Computed values

Within r²SCAN+rVV10, La2MgSb4 (P-4m2, No. 115) is found to have a density of states at the Fermi level with spin-orbit coupling of 0.21 per eV per atom. Mn3Fe2O8 (C2/m) was studied in r²SCAN+U shifted to the HSE06 gap, where its long-wavelength index of refraction equals 2.86, its high-frequency dielectric constant ε∞ equals 8.18, its optical constant n at 589 nm equals 2.38, its birefringence in the long-wavelength limit equals 0.731, its birefringence value (Δn) at λ = 589 nm equals 0.312 and its E_onset (direct absorption, α = 1/μm) equals 1.13 eV. Ca3FeAlHf2SiO12 (I-42d, No. 122) was studied in HSE06, where its calculated Eg (direct) equals 4.48 eV and its calculated energy gap including spin-orbit interaction equals 4.47 eV. Within r²SCAN, Sc4C2BiP (P-6m2) is found to have a mean net atomic charge of Sc from Bader analysis of 1.70 e, a mean net atomic charge of C from Bader analysis of -2.20 e, a mean net atomic charge of Bi from Bader analysis of -0.87 e and a mean net atomic charge of P from Bader analysis of -1.52 e. C6H12CuN2O4 (P21/c, No. 14) was studied in r²SCAN+rVV10, where its hole eff. mass (2° from a) equals 9.6 m₀, its hole effective mass along the b axis equals 13 m₀ and its effective hole mass along a direction tilted 2° from the normal to the a–b plane equals 46 m₀. Within r²SCAN+rVV10, C6H4AgNO2 (P21/c, No. 14) is found to have a Pugh ratio (K/G) of 2.86, a P-wave velocity VP of 4.00 km s⁻¹, a transverse elastic wave velocity vt of 1.95 km s⁻¹, a vm of 2.19 km s⁻¹, a Debye temperature (ΘD) of 303 K and a glass limit of κ_lat of 0.95 W m⁻¹ K⁻¹. Hf3NiIr2GaAl2 (Amm2) was studied in r²SCAN, where its L* equals 75, its color coordinate a* equals 4, its CIELAB b* equals -1 and its C*ab equals 4. Within r²SCAN+rVV10, Ni5SiS2 (I4/mmm, No. 139) is found to have a number of 3d electrons per nickel atom in filled states of 8.8, an occupied Ni 3d band center relative to the Fermi level of -2.52 eV, a number of 3p electrons per silicon atom in filled states of 3.1, an occupied Si 3p band center relative to the Fermi level of -5.36 eV, a number of 3p electrons per sulfur atom in filled states of 4.5 and an occupied S 3p band center relative to the Fermi level of -4.54 eV.